Task: estimate the DD-RSH-CAM result for Ti substituting for La in LaO2 [Immm] (1 in 10).
Answer: theoretical largest energy gap near the Fermi level 2.745 eV, theoretical highest occupied to lowest unoccupied eigenvalue gap 2.027 eV, net spin magnetisation per cell 1 μ_B and largest on-site spin moment 0.405 μ_B